AuSbSn₂ (R3̄m, rhombohedral), (112̄0) slab, t_film = 6.3 Å by PBEsol -> electron work function 4.3 eV
IrSi₂Y₂ (C2/m, monoclinic), (010) slab, t_film = 4.2 Å by r²SCAN -> electron work function 3.3 eV